the gas-phase dissociative ionization e⁻ + CFCl2I → CFClI + Cl⁺ + 2 e⁻ was studied in PBE0-D3(BJ)//ωB97X-D3(BJ), where its thermodynamic threshold energy at 0 K equals 16.03 eV.

the gas-phase dissociative electron attachment e⁻ + Rh(MeCp)(C4H6) → Rh(MeCp)⁻ + 1,3-C4H6 (ligand: butadiene) was studied in ωB97M-V//ωB97X-D3(BJ) (remark: not checked against measurements), where its thermodynamic threshold energy at 0 K equals 2.63 eV.

Within B2GP-PLYP-D3(BJ)//ωB97X-D3(BJ), SiF⁻ formation through loss of neutral OH in DEA to gaseous SiF(OH) (remark: not checked against measurements) is found to have a thermodynamic threshold energy at 0 K of 4.68 eV.

Within CCSD(T)//ωB97X-D3(BJ), the gas-phase electron-impact dissociative ionization HCNH + e⁻ → H⁺ + HCN + 2e⁻ (parent molecule: iminomethyl radical) (remark: not checked against measurements) is found to have a thermodynamic threshold energy at 0 K of 14.31 eV.

the gas-phase electron-impact dissociative ionization SiClBr2I + e⁻ → Br⁺ + SiClBrI + 2e⁻ was studied in ωB97M-V//ωB97X-D3(BJ) (remark: not checked against measurements), where its thermodynamic threshold energy at 0 K equals 15.45 eV.

the gas-phase dissociative ionization e⁻ + SiI(NMe2)3 → Si(NMe2)3⁺ + I + 2 e⁻ was studied in r2SCAN-D4//ωB97X-D3(BJ) (remark: not checked against measurements), where its thermodynamic threshold energy at 0 K equals 8.45 eV.

the gas-phase ion-pair formation e⁻ + FeCpCl → FeCl⁺ + Cp⁻ + e⁻ was studied in r2SCAN-D4//ωB97X-D3(BJ) (remark: not checked against measurements), where its thermodynamic threshold energy at 0 K equals 10.08 eV.

Within CCSD(T)//ωB97X-D3(BJ), the gas-phase dissociative electron attachment e⁻ + CFCl3 → CCl3 + F⁻ (remark: not checked against measurements) is found to have a thermodynamic threshold energy at 0 K of 1.16 eV.